Simulation summary

## B-Ta2O5 in C2/c, no. 15, Cr substituting for Ta (Cr_Ta)
r2SCAN meta-GGA results
N_unpaired (q = +1): 0.0
N_unpaired (q = 0): 1
N_unpaired (q = -1): 2
N_unpaired (q = -2): 3
μ_Cr in the PAW sphere at defect charge state q = 0: 1.10 μ_B
μ_Cr in the PAW sphere at defect charge state q = -1: 1.88 μ_B

## amorphous In-Ga-Zn-O (In:Ga:Zn = 1:1:2), O atom (bonded to 3 In and 1 Zn; 3.89 Å from the defect) at interstitial H (charge -1; as a hydroxyl; nearest metals Zn at 2.3 Å, Zn at 2.4 Å, In at 2.5 Å, Zn at 2.8 Å and Zn at 3.1 Å)
LAK on r²SCAN geometries results
remark: such values missed their lab check; a learned potential made the glass; metals trap two of the electrons, and in HSE06 such forms are almost never as stable as charge +1
¹⁷O quadrupole coupling C_Q (eQV_zz/h): -2.61 MHz

## alpha-quartz SiO2 in P3221, F on O's site, charge +1, atom: Si with 3 O at 1.57 to 1.58 Å and 1 F at 1.77 Å, 1.8 Å from the defect
r²SCAN ΔSCF results
remark: such values missed their lab check; the frozen core may make Si's shifts 10 to 20% too large
Si 2p core-level shift relative to the perfect crystal: 2.21 eV
initial-state contribution to the Si 2p core-level shift relative to the perfect crystal: 2.17 eV
final-state contribution to the Si 2p core-level shift relative to the perfect crystal: 0.04 eV

## slab model of the orthorhombic Pca21 HfO2 (010) surface (free-standing, 8 cation layers), polarization axis c, lattice free to relax in plane, areas based on the as-cleaved geometry, adsorbate-free
HSE06 on r²SCAN+rVV10 geometries results
remark: this method missed its lab check; the k-mesh can miss a band edge
ionisation potential from the bulk valence band maximum averaged over the two faces: 8.63 eV

## an isolated pair of neutral Ru and I atoms, lowest electronic state found, relative to the separate atoms
scalar-relativistic MP2 results
remark: not checked against measurements
two-body interaction energy at 0.8 Å separation: 651.5 eV
two-body interaction energy at 0.9 Å separation: 411.6 eV
two-body interaction energy at 1 Å separation: 266.8 eV
two-body interaction energy at 1.1 Å separation: 174.0 eV
two-body interaction energy at 1.2 Å separation: 112.7 eV
two-body interaction energy at 1.3 Å separation: 72.43 eV

## ZnTe in F-43m, perfect 60° dislocation, Burgers vector 1/2⟨110⟩, line along ⟨110⟩, glide plane (111), core structure: glide set, with a 5/7 ring and a single period, dipole array with cores 21 Å apart
r2SCAN meta-GGA results
remark: this method missed its lab check; the cell has little or no gap, so it may not be converged; depends a little on where the elastic correction puts the line; the structures' cores lie at unlike spacings
E_core − E_core(lowest structure in r2SCAN), Te/Zn core average: 0.066 eV/Å

## 6-atom Mo cluster on TiN(111), with a full layer of O in the places of the next N, and H on one O in three
r²SCAN+rVV10 results
remark: an idealized termination; this method missed its lab check; reactions weren't searched for, so a lower one may exist
energy of the configuration with broken surface bonds relative to the lowest-energy intact one: -1.19 eV

## amorphous InGaZnO4 of low density (5.24 g/cm³), Ga atom (neighbours O at 1.82, 1.85 and 1.89 Å; nearest metal Zn at 3.16 Å; 1.84 Å from the defect) with the most spin in its sphere at an O vacancy (charge +1; the missing O was bonded to 2 In, 1 Ga and 1 Zn; nearest metals Ga at 1.8 Å, Zn at 2.3 Å, In at 2.4 Å, In at 3.1 Å and Ga at 3.7 Å)
r2SCAN meta-GGA results
remark: not checked against measurements; a learned potential made the glass; this method's Ga and In couplings were 30 to 70% too small in two measured radicals; the isotropic part lacks core polarization; this form is never the stable one in HSE06
isotropic ⁶⁹Ga hyperfine interaction A_iso: 1971 MHz
smallest-magnitude principal value of the ⁶⁹Ga hyperfine tensor: 1909 MHz
gallium-69 principal hyperfine parameter A of intermediate magnitude: 1909 MHz
principal ⁶⁹Ga hyperfine coupling constant of largest magnitude: 2095 MHz

## Ne + Na system (two neutral atoms in free space), lowest-energy state found, with respect to the isolated atoms
scalar-relativistic PBE0 results
remark: not checked against measurements
two-body interaction energy at 2.4 Å separation: 0.139 eV
two-body interaction energy at 2.6 Å separation: 0.093 eV
two-body interaction energy at 2.8 Å separation: 0.063 eV

## porous OSG (SiCOH) with CH3/Si = 2/3 (Si27C18O45H54 cell), one He atom, min.-energy site, 1 cell, d(center–nearest atom) = 2.83 Å in pristine glass, min. contact d(He···H) = 2.83 Å
rev-vdW-DF2 on r²SCAN+rVV10 geometries results
remark: not checked against measurements; the glass is a bond-switching model
solution energy E_sol (gas-phase reference, negative = bound): -0.04 eV

## gas-phase ion-pair formation e⁻ + ZrCpH2 → ZrH2⁺ + Cp⁻ + e⁻
B2GP-PLYP-D3(BJ)//ωB97X-D3(BJ) results
remark: not checked against measurements
reaction threshold energy from thermochemistry at 0 K: 9.98 eV

## diamond cubic Si, C interstitial defect (C_i), +1 charge state with 1 unpaired e⁻, excluding scattering by free carriers
PBEsol (partly with r²SCAN force constants) + T-matrix and Boltzmann transport results
remark: the same calculation in r2SCAN missed its lab check on dopants that give free carriers; leaves out scattering by the defect's spin or reorientation; from a small supercell, whose images affect the defect strongly
concentration of defects at which the phonon thermal conductivity at 300 K falls by 10%: 3.6e+18 cm⁻³
concentration of defects at which the phonon thermal conductivity at 300 K falls by 50%: 7.4e+19 cm⁻³